| Formula | Case | Method | Remark | ¹⁷O quadrupole coupling constant (C_Q) [MHz] |
|---|---|---|---|---|
| amorphous InGaZnO4 | O atom (bonded to 2 Ga and 1 Zn; 2.97 Å from the defect) at an O vacancy holding two H (charge +2; as one H on metal and a hydroxyl; the missing O was bonded to 2 In, 1 Ga and 1 Zn; nearest metals In at 2.0 Å, Zn at 2.1 Å, Ga at 2.3 Å, In at 2.8 Å and Zn at 3.2 Å) | HSE06 on r2SCAN geometries | such values missed their lab check; a learned potential made the glass | 4.21 |